Calculations on F-43m InP containing 3.1×10²⁰ cm⁻³ of Sb_P defects (1.56% of P sites) (periodic array of neutral dopants, at the undoped r2SCAN+rVV10 lattice, no spin-orbit coupling) with TASK on r2SCAN geometries (remark: not checked against measurements) yield a dopant scattering strength for electrons 0.88 eV from the band edge at scattering vector 0.93 Å⁻¹, as rms matrix element times cell volume of 52 eV Å³.
Calculations on gaseous Ta(CH3)(CO)4 with ωB97X-D3(BJ) yield an electric dipole moment of 1.97 D.
Calculations on the reaction Ru(PhEt)(chd)* → Ru(cyclo[CH2CHCHCHCHCH])(PhEt)* + H* on Ru(10-15) precovered with 1.2 PhEt per nm² (1.69 nm² cell, PhEt: ethylbenzene, chd: 1,3-cyclohexadiene) with r2SCAN+rVV10//rev-vdW-DF2 (remark: the same calculation in rev-vdW-DF2 missed its lab check on clean surfaces' barriers; an adsorbate's ring lies on the surface, and has nearly left its metal) yield a forward barrier Ea,fwd, referenced to the adsorbed reactant of 0.37 eV.
Calculations on the band of the O-H stretch of weakly hydrogen-bonded OH bonded to Si (one mode per cell) at the reacting site after the step O-H* + Si(nPr)(OMe)3 → O-Si(OMe)3* + C3H8 on SiO2(101) (α-cristobalite, 4.9 single silanols/nm²) (1.6 nm² cell) with PBEsol (remark: not checked against measurements; the product may have lower forms) yield an IR intensity per cell with the field normal to the surface of 5.8 km/mol.
Calculations on O at the Σ9 (221)[1-10] symmetric tilt boundary in face-centred cubic Ir (substituting for Ir, 2.25 solute atoms per nm²) with r²SCAN yield a shortest O–Ir interatomic distance of 2.02 Å, a Bader charge qB of the O impurity of -0.83 e and a solute-induced expansion normal to the boundary (relative to the clean boundary) of -0.02 Å.
With HSE06-D3(BJ)//r2SCAN+rVV10 with a ωB97M-V cluster correction, we obtain for the reaction H(g) + CH3* → CH4(g) (abstraction by a radical) at a surface Si atom on 4H-polytype SiC(11-20) otherwise covered by H (a neighbouring C bears H, 1.07 nm² cell) (remark: r2SCAN+rVV10 missed its lab check on barriers) an activation energy from the adsorbed state of 1.08 eV, a transition state energy with respect to the isolated reactants of 1.11 eV, a ΔE‡_rev (adsorbed products) of 2.03 eV and an overall activation energy, largest rise from any state to a later one, with desorption included of 1.11 eV.
Calculations on gaseous Ge(Me-amd)2⁻ (doublet, rearranged, anion of: bis(N,N'-dimethylacetamidinato)germanium) with ωB97X-D3(BJ) (remark: the ion is at best metastable) yield a zero point energy (ZPE) of 7.071 eV.
With r2SCAN ΔSCF on r2SCAN+rVV10 geometries, we obtain for a C atom (bonded to 3 H and C; one of 2 alike) of intact adsorbed AlMe2(OiPr) on β-Si3N4(0001) carrying 6.0 F nm⁻² and 6.0 NH nm⁻² (coverage 0.67 per nm²) (remark: its lab check passed, but had no case like this; at best metastable, as a reacted form is lower) a C 1s core-level binding energy (CLBE, from the surface's pre-adsorption vacuum level, aligned to one measured peak) of 289.51 eV.
Calculations on the band of the symmetric Si-C stretch of CH3 bonded to Si (one mode per cell) at the reacting site after the step SiMe3(NMe2) → SiMe3* + NMe2* on hexagonal-phase La2O3(0001), bare (1.2 nm² cell) with PBEsol (remark: not checked against measurements; the product may have lower forms) yield an IR intensity per cell with the field normal to the surface of 0.1 km/mol.
Calculations on the gas-phase protolysis WH2Cp2 + HBr → WH2CpBr + CpH with ωB97M-V//ωB97X-D3(BJ) (remark: this method missed its lab check on transition metals' reaction enthalpies) yield a molar reaction enthalpy ΔrH at T = 298 K of 120.4 kJ/mol, a Gibbs free energy of reaction at 100 °C and 1 bar of 99.8 kJ/mol, a Gibbs free energy of reaction at 200 °C and 1 bar of 94.6 kJ/mol, a Gibbs free energy of reaction at 300 °C and 1 bar of 89.6 kJ/mol and a Gibbs free energy of reaction at 400 °C and 1 bar of 84.7 kJ/mol.
Calculations on a Cl atom (in Cl3Zr; bonded to Zr, and to Ga of the surface; one of 2 alike) of reacted ZrCl4 (split into Cl3Zr (on Ga and O) and Cl (on Ga)) on beta-Ga2O3 (010) (clean surface) (coverage 0.73 per nm²) with r2SCAN ΔSCF on r2SCAN+rVV10 geometries (remark: not checked against measurements; the surface is metastable, as it has a lower form; other products may be lower) yield a Cl 2p3/2 XPS chemical shift referenced to the Cl atom bonded to Zr in the free ZrCl4 molecule of -1.33 eV, an initial-state contribution to the Cl 2p3/2 core-level shift relative to Cl bonded to Zr in gas-phase ZrCl4 of -0.23 eV and a screening contribution to the Cl 2p3/2 binding energy shift with respect to Cl bound to Zr in gaseous ZrCl4 of -1.10 eV.
Calculations on In2SSe (GaSe structure) bilayer, AbbA BccB, layers ordered S-In-In-Se then Se-In-In-S going up (sites lettered from the bottom, anions in capitals) with rev-vdW-DF2 (remark: not checked against measurements) yield a valence band maximum with respect to the top-surface vacuum level of -6.168 eV and a vacuum-aligned CBM (top-side vacuum reference) of -5.113 eV.
With PBEsol, we obtain for the perovskite polymorph of SrSnO3 ((001) film at 0% biaxial strain, space group Pnma, pseudocubic axes a ≤ b) (remark: the same calculation in r2SCAN+rVV10 missed its lab check; r2SCAN+rVV10 missed a lab check of how strain shifts anatase's soft mode) a soft-mode share of the a-axis lattice permittivity of 0.22 and a relative weight of the soft mode in the phonon part of the permittivity (E ∥ c) of 0.22.
With r2SCAN+rVV10, we obtain for monoclinic (P21/c) Hf0.75Zr0.25O2 with Gd on 12.5% of the cation sites and compensating vacancies on 3.12% of the O sites (stress-free, one quasi-random Hf21Zr7Gd4O62 cell) (remark: not checked against measurements) an average high-frequency dielectric constant ε∞ of 4.55.
Calculations on an O atom (bonded to 1 Ga and 2 Zn; 3.97 Å from the defect) at interstitial H (charge +1; as a hydroxyl; nearest metals Zn at 2.4 Å, Zn at 2.5 Å, Zn at 2.6 Å, Zn at 3.2 Å and Zn at 3.2 Å) in a-GaZnO (Ga:Zn = 1:2) with r²SCAN (remark: not checked against measurements; a learned potential made the glass; without the cell's charged background, about 0.2 eV higher per unit of positive charge; with the core hole its sign may differ) yield an O 1s binding energy shift without final-state effects, relative to the O average in the defect-free film of -0.22 eV and an initial-state oxygen 1s core-electron binding energy minus that of the same atom without the defect of 0.01 eV.
With rev-vdW-DF2, we obtain for an ordered monolayer of the alkyne C12H5F17 (R-C≡CH → RCC* + ½ H2, R = 1H,1H,2H,2H-perfluorodecyl) on bare Ag(111) substrate (2.78 molecules per nm², 1 per cell) a gauche defect count of the molecular tails of 0 per cell, a number of adsorbate–surface bonds averaged over the molecules of 3 per molecule and an average C–Ag bond length (molecule–surface) of 2.28 Å.
Calculations on a magnesium–fluorine defect pair (Mg(Ga)–F(N)) in GaN (charge 0, spin 1/2, about C1 symmetry, nucleus: F with 1 Mg at 1.99 Å and 2 Ga at 2.02 to 2.03 Å, part of the defect, 2.69 Å from the atom with the most spin) with DD-PBE0 on HSE06 geometries (remark: this charge is never the stable one) yield a ¹⁹F isotropic hfc constant of 1199 MHz, an axial component b of the fluorine-19 hyperfine interaction (A∥ = a_iso + 2b) of 91.4 MHz and a ∫(ρ↑ − ρ↓) dV over the atom's Voronoi cell of 0.126 electrons.
Calculations on the reaction Cu(P(CH3)3)(Cp)* → Cu(P(CH3)3)* + (Cp)* on Al-terminated θ-CuAl2(001) precovered with 6.0 C2H5 per nm² (1.83 nm² cell) with RPBE//rev-vdW-DF2 (remark: the surface itself rearranges; it may split as it lands; the saddle has no imaginary mode on a rigid slab; the layer rearranges into a higher form than its reference, and a lower one may exist; the search may have missed a lower arrangement of the layer; getting through the layer probably has a higher barrier; the reactant is unbound in this method, so this means little) yield a forward barrier Ea,fwd, referenced to the adsorbed reactant of 4.36 eV.
With r2SCAN+rVV10//rev-vdW-DF2, we obtain for Hf(HBr)(NH2)Br2 adsorbed on Hf/N-terminated HfN(100) (remark: the same calculation in rev-vdW-DF2 missed its lab check; a structure isn't fully relaxed; a bond is so stretched that an adsorbate may be little more than its pieces; some starts fell apart, so it may be short-lived) a reaction energy to form it from solid hafnium and gaseous HBr, NH3 and H2 of -7.72 eV.
Calculations on substitutional germanium on an zirconium site in a-Ni50Zr50 (mean over sites) with r²SCAN (remark: not checked against measurements; a learned potential made the glass; some hops differ from the host atom's; only 1 site gave a value; sites were chosen for an easy hop of the host's atom) yield a binding energy of the solute–V_Zr pair at neighbouring sites (positive = bound) of -0.03 eV.
With DD-PBE0 on HSE06 geometries, we obtain for a sulfur–lithium defect pair (S(N)–Li(Al)) in AlN (charge +2, spin 3/2, about C3v symmetry, nucleus: Li with 4 N at 2.05 to 2.19 Å, 1 S at 2.30 Å and 3 Al at 2.58 Å, part of the defect, 2.05 Å from the atom with the most spin) (remark: the ground state is unsure) a ⁷Li isotropic hyperfine coupling constant of 9.02 MHz, an axial component b of the ⁷Li hyperfine tensor (A∥ = A_iso + 2b) of -1.78 MHz, a ⁷Li quadrupole coupling constant (QCC) of 0.03 MHz and a ∫(ρ↑ − ρ↓) dV over the atom's Voronoi cell of 0.100 electrons.
With r²SCAN, we obtain for a Si dangling bond bonded to three C atoms near the interface between nitrided SiO2 and the polar faces of 4H-SiC (0.7 Å into the 4H-SiC from interface 1, the Si face, (0001), of 4H-SiC against nitrided SiO2, total charge 0, reaction: Si-H + HF → Si-F + H2) (remark: one path at one site in one model; not checked against measurements) an E(initial) w.r.t. isolated passivated site (q = 0) + gas-phase HF of -0.13 eV, a saddle-point energy measured from the neutral passivated site and a gas-phase HF molecule at infinite separation of 1.55 eV and a reaction energy for infinitely separated reactants and products of -1.36 eV.
Calculations on the gas-phase formation of Ti(CH3O)3Cl and HCl from Ti(CH3O)2Cl2 and CH3OH by protonolysis with transition-state theory with Eckart tunneling on PW6B95-D3(BJ)//ωB97X-D3(BJ) (remark: the same calculation in ωB97M-V missed its lab check on rates) yield a log₁₀ of the second-order rate constant (cm³ molecule⁻¹ s⁻¹) in the infinite-pressure limit at 100 °C of -16.9, a log₁₀ of the second-order rate constant (cm³ molecule⁻¹ s⁻¹) in the infinite-pressure limit at 200 °C of -16.4, a log₁₀ of the second-order rate constant (cm³ molecule⁻¹ s⁻¹) in the infinite-pressure limit at 300 °C of -16.1 and a log₁₀ of the second-order rate constant (cm³ molecule⁻¹ s⁻¹) in the infinite-pressure limit at 400 °C of -15.8.
With HSE06 on r2SCAN geometries, we obtain for an O atom (bonded to 2 Ga and 2 Zn; 3.88 Å from the defect) at an O vacancy holding two H (charge +2; as one H on metal and a hydroxyl; the missing O was bonded to 1 Ga and 3 Zn; nearest metals Ga at 1.8 Å, Zn at 1.9 Å, Zn at 2.5 Å, Ga at 3.2 Å and Zn at 3.2 Å) in amorphous Ga-Zn oxide (Ga:Zn = 1:5) (remark: such values missed their lab check; a learned potential made the glass) an electric quadrupole coupling constant C_Q of the O-17 nucleus of 2.06 MHz.